Computed values

compound & case & theory & remark & result \\
\hline
reaction Ru(cymene)(chd)* → Ru(cyclo[C(C(CH3)2)CHCHC(CH3)CHCH])(chd)* + H* on Ru(0001) precovered with 5.0 H per nm² & 1.59 nm² cell, chd: 1,3-cyclohexadiene, cymene: p-cymene & rev-vdW-DF2 & this method missed its lab check on clean surfaces' barriers; the search may have missed a lower arrangement of the layer & reaction barrier measured from the adsorbed reactant 0.29 eV; E$_{TS}$(covered) − E$_{TS}$(clean), both relative to the gas phase 0.16 eV \\
the reaction Rh(CO)2* → Rh(CO)* + CO* on Rh(211) & - & r2SCAN+rVV10//rev-vdW-DF2 & the same calculation in rev-vdW-DF2 missed its lab check; the slab's lower magnetic state isn't used & reaction barrier measured from the adsorbed reactant 0.20 eV \\
reaction TaCpN(CO)* → TaCpN* + CO* on N-terminated ε-TaN(10-11) & - & optB88-vdW//rev-vdW-DF2 & the same calculation in rev-vdW-DF2 missed its lab check & reaction barrier measured from the adsorbed reactant 0.56 eV \\
the reaction Mo((CH3)3CN)2(N(CH3)2)* → Mo((CH3)3CN)2* + N(CH3)2* on Mo(321) & - & r2SCAN+rVV10//rev-vdW-DF2 & the same calculation in rev-vdW-DF2 missed its lab check & reaction barrier measured from the adsorbed reactant 0.59 eV \\